rev-vdW-DF2 run on clean GaN(10-10) surface, ordered monolayer of the carboxylic acid C12H25NO2 (R-COOH → RCOO* + H*, R = 11-aminoundecyl, H* on a surface anion), 2.43 molecules per nm², 2 per cell (remark: this kind of calculation missed its lab check; such changes were mostly too negative) finished: work function shift ΔΦ on coating (vacuum-level step, excluding band bending) = -1.25 eV
rev-vdW-DF2 run on bare hex-La2O3(0001), ordered monolayer of the carboxylic acid C5H10O2 (R-COOH → RCOO* + H*, R = butyl, H* on a surface anion), 4.99 molecules per nm², 2 per cell (remark: this kind of calculation missed its lab check; such changes were mostly too negative; includes a rearrangement of the surface) finished: work function shift ΔΦ on coating (vacuum-level step, excluding band bending) = -0.39 eV